First-principles data

| formula | system | method | remark | result |
|---|---|---|---|---|
| clean W(110) | dichlorobis(cyclopentadienyl)hafnium adsorbed on a full inhibitor layer of butanethiol (bound by BuSH → C4H9S* + ½ H2; 6.1 per nm²), less one molecule per cell,, 1.48 nm² periodic slab, gas held at 10 Pa | transition-state theory on optB88-vdW//r2SCAN+rVV10 | not checked against measurements; the reference layer relaxed to a lower form; with estimated vibrations | log10 of the equilibrium fractional coverage of the molecular (non-dissociated) precursor state at 250 °C, ignoring its reactions -6.6 |
| clean Cu(110) | HfCl4 adsorbed on a full inhibitor layer of aniline (bound by aniline → C6H6N* + ½ H2; 3.7 per nm²), 1.08 nm² periodic slab, gas held at 10 Pa | transition-state theory on rev-vdW-DF2//r2SCAN+rVV10 | not checked against measurements; with estimated vibrations | log10 of the equilibrium fractional coverage of the molecular (non-dissociated) precursor state at 250 °C, ignoring its reactions -9.2 |
| OH/H-terminated Si(100)-(2×1) (one of each per dimer, all OH on the same side of the dimer row) | HfCl4 adsorbed on a full inhibitor layer of (dimethylamino)trimethylsilane (bound by SiMe3(NMe2) + H* → SiC3H9* + C2H7N; 3.4 per nm²), less one molecule per cell,, 1.18 nm² periodic slab, gas held at 10 Pa | transition-state theory on ωB97M-V//r2SCAN+rVV10 | not checked against measurements; with estimated vibrations | log10 of the equilibrium fractional coverage of the molecular (non-dissociated) precursor state at 250 °C, ignoring its reactions -2.5 |
| Si0.5Ge0.5(100)-(2×1), with one H on each dimer atom | tetrakis(ethylmethylamido)hafnium adsorbed, 1.22 nm² cell, gas at 10 Pa | transition-state theory on rev-vdW-DF2//r2SCAN+rVV10 | not checked against measurements; crowded by its periodic images; one random arrangement of the alloy | log10 of the equilibrium fractional coverage of the molecular (non-dissociated) precursor state at 250 °C, ignoring its reactions -8.7 |
| hydroxylated monoclinic HfO2(-111), with 2.3 terminal OH and 2.3 bridging OH per nm² | MoO2Cl2 adsorbed on a full inhibitor layer of (dimethylamino)trimethylsilane (bound by SiMe3(NMe2) + H* → SiC3H9* + C2H7N; 3.1 per nm²), 1.31 nm² cell, gas at 10 Pa | transition-state theory on rev-vdW-DF2//r2SCAN+rVV10 | not checked against measurements; with estimated vibrations | log10 of the equilibrium fractional coverage of the molecular (non-dissociated) precursor state at 400 °C, ignoring its reactions -11.3 |
| clean Ru(0001) | triisobutylaluminium adsorbed on a full inhibitor layer of butanethiol (bound by BuSH → C4H9S* + ½ H2; 5.7 per nm²), less one molecule per cell,, 1.57 nm² periodic slab, gas held at 10 Pa | transition-state theory on optB88-vdW//r2SCAN+rVV10 | not checked against measurements; with estimated vibrations | log10 of the equilibrium fractional coverage of the molecular (non-dissociated) precursor state at 250 °C, ignoring its reactions -5.2 |
| bare Co(0001) | HfCl4 adsorbed on a full inhibitor layer of butylphosphonic acid (bound by BuPO3H2 → PC4H10O3* + ½ H2; 5.4 per nm²), 1.47 nm² cell, gas at 10 Pa | transition-state theory on r2SCAN+rVV10 | not checked against measurements; with estimated vibrations | log10 of the equilibrium fractional coverage of the molecular (non-dissociated) precursor state at 250 °C, ignoring its reactions -10.1 |
| pristine (100) surface of TiN | MoCl5 adsorbed on a full inhibitor layer of pentanenitrile (bound by BuCN → C5H8N* + ½ H2; 2.8 per nm²), 1.78 nm² periodic slab, gas held at 10 Pa | transition-state theory on rev-vdW-DF2//r2SCAN+rVV10 | not checked against measurements; with estimated vibrations | log10 of the equilibrium fractional coverage of the molecular (non-dissociated) precursor state at 400 °C, ignoring its reactions 0.0 |